1. rock-salt GaN co-doped with 12.5 at.% Mg and 12.5 at.% Sn (cation basis), 0 GPa, Ga36Mg6Sn6N48 quasirandom supercell, single configuration: r2SCAN+rVV10 mean Bader charge of Ga 1.74 e, mean Bader charge of Sn 2.23 e, mean Bader charge of Mg 1.72 e, mean Bader charge of N -1.80 e
2. layered hexagonal GaN co-doped with 12.5 cat% Zn and 12.5 cat% Sn, held flat, 0 GPa, Ga36Zn6Sn6N48 quasirandom supercell, single configuration: r2SCAN+rVV10 mean Bader charge of Ga 1.69 e, mean Bader charge of Sn 2.14 e, mean Bader charge of Zn 1.14 e, mean Bader charge of N -1.68 e
3. Zn/Sn co-doped zinc-blende GaN (25% Zn and 25% Sn, as fractions of cation sites), 0 GPa, Ga24Zn12Sn12N48 quasirandom supercell, single configuration: r2SCAN+rVV10 mean Bader charge of Ga 1.64 e, mean Bader charge of Sn 2.00 e, mean Bader charge of Zn 1.10 e, mean Bader charge of N -1.60 e
4. wurtzite GaN with Mg on 16.7% of the cation sites and Hf on 16.7% of the cation sites, (0001) film at 0% biaxial strain, one quasi-random Ga32Mg8Hf8N48 cell: r2SCAN+rVV10 mean Bader charge of Ga 1.65 e, mean Bader charge of Mg 1.70 e, mean Bader charge of Hf 2.33 e, mean Bader charge of N -1.77 e